Formula; Case; Method; Remark; E(TS) − E(adsorbed products) [eV]
α-cristobalite SiO2(101) with a single-silanol density of 4.9 nm⁻²; "reaction Al-O-H* + SiMe3(NMe2) → Al-O-SiMe3* + HNMe2 (next cycle's ligand exchange; following O-H* + AlMe3 → O-AlMe2* + CH4 and then O-AlMe2* + H2O → O-AlMe(OH)* + CH4 and then O-AlMe(OH)* + H2O → O-Al(OH)2* + CH4; the grafted Al is bonded to one O and one OH of the surface), 1.63 nm² cell"; rev-vdW-DF2//r²SCAN+rVV10; "r2SCAN+rVV10 missed its lab check on barriers; a higher saddle may lie on the way; the barrier may be largely the molecule's release from another site; the saddle covers only a later part of the step; the saddle covers only part of the step; the starting surface has a lower form"; 0.98